DFT results

## tetragonal SiS2 in I-42d, -4.5% uniaxial strain parallel to [100]
PBEsol results
calculated band gap: 2.64 eV

## ScGa2AlO6 in Cm, at 10 GPa
HSE06 results
calculated band gap: 5.07 eV

## LaYAl2O6 in P-3m1
PBEsol results
calculated band gap: 3.56 eV

## RbO3Cl in P21/m, keeping the KO3Cl lattice
HSE06@PBE results
calculated band gap: 7.16 eV

## HfNb4C5 in R-3m, +2.4% biaxial strain parallel to (0001)
PW91 results
calculated band gap: 0.00 eV

## MnCoAl2 in P4/mmm, under biaxial strain of +2.4% in the (110) plane, other dimensions fixed
optB88-vdW results
calculated band gap: 0.00 eV

## beta-Si3N4, initially P63/m
B3LYP results
calculated band gap: 6.29 eV
measured: Si3N4 (amorphous): band gap 5.0 eV (approximate value)

## Sn2Ge2SeTe3 in Cm, +1.6% uniaxial strain parallel to [001]
PBE results
calculated band gap: 0.38 eV

## Ge6SeTe5 in Cm
HSE06@PBE results
calculated band gap: 0.75 eV

## Sr2HfPbO6 in P4/mmm, on the lattice of Sr2HfTiO6
HSEsol results
remark: doubtful: the pseudopotential, basis or grid may have caused an error
calculated band gap: 2.96 eV

## zinc-blende InP in F-43m, +2% uniaxial strain along [111]
GW (G0W0@PBE) results
calculated band gap: 1.14 eV
measured: unstrained InP (sphalerite, F-43m): band gap 1.35 eV (at Γ)

## Co3Pd4Sn4 in P3m1
revTPSS results
calculated band gap: 0.00 eV